First-principles data

Q: What does ωB97M(2)//PBE0-D3(BJ) give for the gas-phase reaction Hf(tBu)4 → HfH(tBu)3 + Me2C=CH2 (remark: not checked against measurements)?
A: The ΔH‡_298K for a single step is 151.5 kJ/mol.

Q: What does r²SCAN-D4//PBE0-D3(BJ) give for the gas-phase reaction AlCl2(NHEt) → AlCl2(NH2) + C2H4 (remark: not checked against measurements)?
A: The ΔH‡_298K for a single step is 300.8 kJ/mol.

Task: estimate the PBE0-D3(BJ) result for the gas-phase reaction Al(iBu)3 + NH3 → Al(iBu)2(NH2) + isobutane (remark: not checked against measurements; the barrier from the reactants' complex may be much higher).
Answer: one-step activation enthalpy at 298 K relative to the separated reactants 6.7 kJ/mol and entropy of the transition state relative to the separated reactants at 298 K and 1 bar, single step -149 J/(mol K)

Q: What does r²SCAN-D4//ωB97X-D3(BJ) (ωB97X-V for some structures) give for the gas-phase oxidative addition Ru(PhEt) + H2O → RuH(PhEt)(OH) (PhEt: ethylbenzene) (remark: the same calculation in ωB97M-V missed its lab check on activation energies)?
A: The enthalpy barrier at 298 K with respect to the free reactants on the triplet potential energy surface is -4.4 kJ/mol.

Q: What does PBE0-D3(BJ)//ωB97X-D3(BJ) give for the gas-phase oxidative addition WCp2 + H2O → WHCp2(OH) (remark: the same calculation in ωB97M-V missed its lab check on activation energies; strong spin-orbit coupling is left out)?
A: The enthalpy barrier at 298 K with respect to the free reactants on the triplet potential energy surface is 120.5 kJ/mol.

Task: estimate the PBE0-D3(BJ)//ωB97X-D3(BJ) result for the gas-phase reaction HfCpCl3 + SiH3OH → Hf(OSiH3)CpCl2 + HCl (second reactant: a molecular model of a lone silanol, in its smallest model; surface modeled: silica) (remark: not checked against measurements).
Answer: 298 K activation enthalpy for the singlet channel measured from the separated-reactant asymptote 5.4 kJ/mol

Task: estimate the PBE0-D3(BJ) result for the gas-phase reaction BiH2(SMe) → BiH + MeSH (remark: not checked against measurements; the products need a change of spin).
Answer: ΔH‡_298K for a single step 109.9 kJ/mol and STS − S_reactants at 298 K and 1 bar, single step 3 J/(mol K)

Q: What does r²SCAN-D4//PBE0-D3(BJ) give for the gas-phase reaction SiF(CH3)3 → SiF(CH2)(CH3) + CH4 (remark: the same calculation in ωB97M-V missed its lab check on main-group barriers)?
A: The activation enthalpy ΔH‡ at 298 K, one step is 350.6 kJ/mol.

Q: What does ωB97M-V//ωB97X-D3(BJ) give for the gas-phase insertion reaction of SiF₂ with GeCl₄ giving GeCl₃SiClF₂ (remark: this method missed its lab check on activation energies)?
A: The 298 K activation enthalpy for the singlet channel measured from the separated-reactant asymptote is 55.8 kJ/mol.

Q: What does RPBE//PBE0-D3(BJ) give for the gas-phase reaction cyclo[CH2CH2CH2CH2CHCH] → chd + H2 (chd: 1,3-cyclohexadiene) (remark: the same calculation in ωB97M-V missed its lab check on main-group barriers)?
A: The activation enthalpy ΔH‡ at 298 K, one step is 224.1 kJ/mol.

Task: estimate the PBE0-D3(BJ) result for the gas-phase reaction SiMe3(OMe) + HF → SiMe3F + MeOH (remark: not checked against measurements; the barrier from the reactants' complex may be much higher).
Answer: one-step activation enthalpy at 298 K relative to the separated reactants 67.5 kJ/mol and entropy of the transition state relative to the separated reactants at 298 K and 1 bar, single step -151 J/(mol K)

Q: What does RPBE//PBE0-D3(BJ) give for the gas-phase reaction Al(N(CH3)2)2(hfac) → Al(CH3NCH2)(hfac) + HN(CH3)2 (hfac: hexafluoroacetylacetonate) (remark: the same calculation in ωB97M-V missed its lab check on main-group barriers; the saddle lies below the separated products)?
A: The activation enthalpy ΔH‡ at 298 K, one step is 201.4 kJ/mol.

Q: What does ωB97M(2)//PBE0-D3(BJ) give for the gas-phase reaction SiMe3(OMe) → SiHMe3 + HCHO (remark: not checked against measurements)?
A: The ΔH‡_298K for a single step is 315.6 kJ/mol.

Task: estimate the PW6B95-D3(BJ)//ωB97X-D3(BJ) result for the gas-phase reaction WCl5 + Si(NH2)4 → W(NH2)Cl4 + SiCl(NH2)3 (second reactant: a molecular model of an amino group; surface modeled: silicon nitride) (remark: not checked against measurements; another of the model's groups binds in the highest saddle, which may lie too low; strong spin-orbit coupling is left out).
Answer: 298 K activation enthalpy for the doublet channel measured from the separated-reactant asymptote -31.1 kJ/mol

Q: What does PW6B95-D3(BJ)//ωB97X-D3(BJ) give for the gas-phase abstraction Ru(EtCp)2 + CH3 → Ru(cyclo[C(CH2CH2)CHCHCHCH])(EtCp) + CH4 (remark: the same calculation in ωB97M-V missed its lab check on activation energies)?
A: The 298 K activation enthalpy for the doublet channel measured from the separated-reactant asymptote is 43.2 kJ/mol.

Q: What does r²SCAN-D4//PBE0-D3(BJ) give for the gas-phase reaction TiH(OiPr)3 → Ti(OiPr)2 + iPrOH (remark: not checked against measurements; the saddle lies below the separated products; the program warned about an electronic state; the products need a change of spin)?
A: The ΔH‡_298K for a single step is 247.2 kJ/mol.

Task: estimate the ωB97M(2)//PBE0-D3(BJ) result for the gas-phase reaction LaH3 + NH3 → LaH2(NH2) + H2 (remark: not checked against measurements; the reactants first form a complex; the barrier from the reactants' complex may be much higher).
Answer: one-step activation enthalpy at 298 K relative to the separated reactants -61.9 kJ/mol

Task: estimate the PBE0-D3(BJ) result for the gas-phase reaction HfCl3(NEtMe) → HfHCl3 + MeN=CHMe (remark: not checked against measurements; the saddle lies below the separated products).
Answer: ΔH‡_298K for a single step 178.1 kJ/mol and STS − S_reactants at 298 K and 1 bar, single step -10 J/(mol K)

Task: estimate the ωB97M(2)//PBE0-D3(BJ) result for the gas-phase reaction Si(NHiPr)(OMe)3 → Si(NH2)(OMe)3 + propene (remark: not checked against measurements).
Answer: ΔH‡_298K for a single step 301.4 kJ/mol

Task: estimate the r²SCAN-D4//PBE0-D3(BJ) result for the gas-phase reaction FeCp2 + H2O → FeCp(OH) + CpH (remark: not checked against measurements; the products need a change of spin; the barrier from the reactants' complex may be much higher).
Answer: one-step activation enthalpy at 298 K relative to the separated reactants 177.9 kJ/mol

Q: What does r²SCAN-D4//ωB97X-D3(BJ) give for the gas-phase silylation Si(CH3)3(N(CH3)2) + Si2H6 → CH3Si(CH3)2SiH3 + SiH3N(CH3)2 (remark: not checked against measurements)?
A: The 298 K activation enthalpy for the singlet channel measured from the separated-reactant asymptote is 174.3 kJ/mol.

Q: What does ωB97M-V//ωB97X-D3(BJ) give for the gas-phase abstraction Ir(EtCp)(chd) + H → Ir(cyclo[CH2CHCHCHCHCH])(EtCp) + H2 (chd: 1,3-cyclohexadiene) (remark: this method missed its lab check on activation energies)?
A: The 298 K activation enthalpy for the doublet channel measured from the separated-reactant asymptote is 16.3 kJ/mol.

Q: What does optB88-vdW//PBE0-D3(BJ) give for the gas-phase reaction Sc(Me-amd)Cp2 → Sc(CH3NC(CH2)NCH3)Cp + CpH (Me-amd: N,N'-dimethylacetamidinate) (remark: the same calculation in ωB97M-V missed its lab check on main-group barriers; the saddle lies below the separated products)?
A: The activation enthalpy ΔH‡ at 298 K, one step is 193.8 kJ/mol.

Task: estimate the optB88-vdW//PBE0-D3(BJ) result for the gas-phase reaction cyclo[CHCHCHCHCHCHCHCH] → cyclo[CCHCHCCHCHCHCH] + H2 (remark: the same calculation in ωB97M-V missed its lab check on main-group barriers).
Answer: activation enthalpy ΔH‡ at 298 K, one step 415.1 kJ/mol